First-principles data

When La on Zr's site in monoclinic ZrO2 (P21/c) (charge 0, spin 1/2, about C1 symmetry, nucleus: Zr with 7 O at 2.03 to 2.33 Å, 3.93 Å from the atom with the most spin) is calculated with HSE (remark: a lower, rearranged state exists; the isotropic part is numerically unsure by about 3 MHz; the isotropic part lacks core polarization), the ⁹¹Zr principal hyperfine coupling constant of smallest magnitude is -2.36 MHz, the ⁹¹Zr principal hyperfine coupling constant of intermediate magnitude is -2.46 MHz and the A(⁹¹Zr) principal value (largest in magnitude) is -13.6 MHz.